First-principles data

At the HSE06 on r²SCAN geometries level, an O atom (bonded to 2 Ga and 1 Zn at 1.86 to 2.01 Å) in non-crystalline InGaZnO4 (defect-free quenched configuration #8) (remark: such values missed their lab check; a learned potential made the glass) shows a quadrupole coupling C_Q of ¹⁷O of 4.23 MHz.